## germanium, Zn interstitial, at the measured lattice, charge +1, spin 1/2, about Td symmetry, nucleus: Ge with 4 Ge at 2.44 to 2.45 Å, 8.5 Å from the atom with the most spin, mean of 12 alike
DD-PBE0 on HSE06 geometries results
remark: probably depends on the cell's size; the isotropic part lacks core polarization
isotropic hyperfine coupling A_iso of the ⁷³Ge nucleus: -2.09 MHz
⁷³Ge axial hyperfine parameter b (defined by A∥ = a + 2b): -0.09 MHz